First-principles data

* orthorhombic IrMg2O4 (space group C222_1): r2SCAN energy of formation -2.03 eV/atom